* Sr3MnN3 [P63/m], (0001) surface, 10.4 Å film: MACE-MPA-0 (machine-learned potential) E_surf 0.53 J m⁻²
* Ba3Mg2 [P4/mmm], (101) surface, 8.4 Å film: DFT (PBEsol) E_surf 0.50 J m⁻²
* BaHfSe3 [Cmcm], (001) surface, 7.8 Å film: r2SCAN+SOC (remark: doubtful: it includes the strain energy of another functional's geometry) E_surf 0.45 J m⁻²
* Ti2Ga3(110) slab [No. 83], t_film = 17.6 Å: PET-OMat-S (machine-learned potential) E_surf 1.84 J m⁻²
* defect wurtzite HC2N3(110) slab, t_film = 7.7 Å: DFT (PBEsol) E_surf 0.40 J m⁻²
* iron monoboride(100) slab [No. 63], t_film = 7.1 Å: HSE06 hybrid DFT (remark: doubtful: it includes the strain energy of another functional's geometry) E_surf 2.79 J m⁻²
* Mn4FePtNi4 [P4/m], (110) surface, 14.1 Å film: HSE06 hybrid DFT (remark: doubtful: it includes the strain energy of another functional's geometry) E_surf 1.80 J m⁻²
* Fe2PdAl2B2(100) slab [No. 65], t_film = 7.2 Å: r2SCAN+rVV10 (remark: doubtful: it includes the strain energy of another functional's geometry) E_surf 2.80 J m⁻²
* Ba4GaO(110) slab [No. 31], t_film = 12.4 Å: HSE06 hybrid DFT (remark: doubtful: it includes the strain energy of another functional's geometry) E_surf 0.40 J m⁻²
* NpAu2Si2 [I4/mmm], (100) surface, 4.2 Å film: DFT-LDA (remark: doubtful: it includes the strain energy of another functional's geometry) E_surf 1.48 J m⁻²
* SrCuCrAs2(100) slab [No. 119], t_film = 6.0 Å: HSE06 hybrid DFT (remark: doubtful: it includes the strain energy of another functional's geometry) E_surf 1.03 J m⁻²
* YHfCu4 [P4/mmm], (110) surface, 9.4 Å film: SG4 (remark: doubtful: it includes the strain energy of another functional's geometry) E_surf 1.43 J m⁻²
* CdZn2S2Se(10-10) slab [No. 186], t_film = 6.8 Å: SevenNet-l3i5 (machine-learned potential) E_surf 0.29 J m⁻²
* IrRh4(10-11) slab [No. 166], t_film = 4.6 Å: DFT (PBEsol) E_surf 2.86 J m⁻²
* Ca2Ag(110) slab [No. 62], t_film = 7.1 Å: r2SCAN+SOC (remark: doubtful: it includes the strain energy of another functional's geometry) E_surf 0.70 J m⁻²
* Ti5Rh4Pt(110) slab [No. 123], t_film = 8.2 Å: HSEsol (remark: doubtful: it includes the strain energy of another functional's geometry) E_surf 2.28 J m⁻²